DFT results

Crystal & Space group & Case & measured & Method & Result \\
\hline
(10-10) K2Pb2Si2O7 surface & P-3 & 5.0 Å thick & - & PBE & electron affinity 1.53 eV \\
In5AlAs6 & P1 & neutral In-on-As antisite (site 5 of 6), 24-atom cell & - & r²SCAN & computed occupied-unoccupied gap 0.000 eV \\
WMoSe2Te2 & P3m1 & neutral Cu interstitial, 24-atom cell & - & PBE+D3(BJ) & computed widest gap in the density of states around E_F 0.303 eV; computed occupied-unoccupied gap 0.000 eV \\
ferric oxide (Fe2O3) & R-3c & (0001) facet, 6.6 Å thick & Fe2O3 (α, R-3c): work function 5.4 eV (single crystal, (0001) face, polished and annealed) & WC & workfunction 3.82 eV \\